Computed values

* gallium nitride (GaN), Pt interstitial defect, charge +3, spin 1/2, about C1 symmetry, nucleus: Ga with 4 N at 1.93 to 1.98 Å, 4.32 Å from the atom with the most spin: r²SCAN on HSE06 geometries (remark: this charge is never the stable one) nuclear quadrupole coupling constant (NQCC) of gallium-69 21.4 MHz, N↑ − N↓ in the atom's Voronoi cell 0.028 electrons